gas-phase reaction WO2Br2 → WO2Br + Br by r2SCAN+rVV10//PBE0-D3(BJ) (remark: not checked against measurements) => molar reaction enthalpy at 298 K 395.4 kJ/mol